Calculated properties

We ran AM05 on Ag1 Mg4 Pd1 (P4/mmm, #123) and found that its heat of formation is -0.33 eV per atom.

When In3 Ir1 Mg3 Ni2 (P6̄2m, #189) is calculated with HSE06, the heat of formation is -0.23 eV per atom.

We ran HSE06 on Cd1 In2 O6 Si1 (R3, #146) (remark: doubtful: it includes the strain energy of another functional's geometry) and found that its heat of formation is -1.79 eV per atom.

When Ge3 Se4 Sn1 (Cm, #8) is calculated with r2SCAN+rVV10, the heat of formation is -0.16 eV per atom.

When TaZrV2N4 (Pmm2) is calculated with MACE-MPA-0 (machine-learned potential), the heat of formation is -1.03 eV per atom.

When PbGe5SiC (Pmm2) is calculated with PBEsol, the heat of formation is 0.37 eV per atom.

When hexagonal NbSi₂ is calculated with PBEsol, the heat of formation is -0.66 eV per atom. In experiments on it, the formation enthalpy is -32.1 kcal/mol (298 K).

We ran r2SCAN+rVV10 on Cu3 In2 O6 Sc1 (C2/m, #12) (remark: doubtful: it includes the strain energy of another functional's geometry) and found that its heat of formation is -1.76 eV per atom.

We ran PET-MAD-S 1.6 (machine-learned potential) on Bi1 Cu3 S4 (I4̄2m, #121) and found that its heat of formation is -0.30 eV per atom.

We ran HSE06 on Ba3Au2Zn2As4 (P-3m1) and found that its heat of formation is -0.91 eV per atom.

When LaSc2In2N5 (C2/m) is calculated with PET-OMAD-S (machine-learned potential), the heat of formation is -0.94 eV per atom.

When Ge1 V1 Zr1 (P4/nmm, #129) is calculated with optB86b-vdW (remark: doubtful: it includes the strain energy of another functional's geometry), the heat of formation is -0.71 eV per atom.

When Cu1 Ga1 S1 Se1 (Cc, #9) is calculated with PBEsol, the heat of formation is -0.53 eV per atom.

When N3 Ti1 W1 Zr1 (P6̄, #174) is calculated with r2SCAN+SOC, the heat of formation is -1.23 eV per atom.

When Ga4 Hf1 Sb4 Zr3 (I4mm, #107) is calculated with LDA (remark: doubtful: it includes the strain energy of another functional's geometry), the heat of formation is -0.48 eV per atom.

We ran r2SCAN+D3(BJ)-ATM on Li1 Nb3 O8 (Cm, #8) (remark: doubtful: it includes the strain energy of another functional's geometry) and found that its heat of formation is -2.80 eV per atom.

When Al1 As3 Ni4 (P6̄m2, #187) is calculated with r2SCAN, the heat of formation is -0.33 eV per atom.

When Cs1 Li1 S2 Zn1 (I4̄m2, #119) is calculated with PBEsol, the heat of formation is -1.18 eV per atom.

We ran PBEsol on Cs1 S2 Sn1 Te1 (P1, #1) and found that its heat of formation is -0.62 eV per atom.

We ran PET-MAD-S 1.6 (machine-learned potential) on Ag1 Ga1 Zr2 (Pmm2, #25) (remark: doubtful) and found that its heat of formation is -0.27 eV per atom.

When Si2 Ta2 Zr1 (P4/mbm, #127) is calculated with PBEsol, the heat of formation is -0.71 eV per atom.

When Se1 Zr2 (P6₃/mmc, #194) is calculated with MACE-MPA-0 (machine-learned potential), the heat of formation is -0.85 eV per atom.

We ran LDA on Ca2CuAuZn4Sn2 (Amm2) (remark: doubtful: it includes the strain energy of another functional's geometry) and found that its heat of formation is -0.36 eV per atom.

When Ga1 Hf3 In2 Ru6 (Immm, #71) is calculated with PBEsol, the heat of formation is -0.45 eV per atom.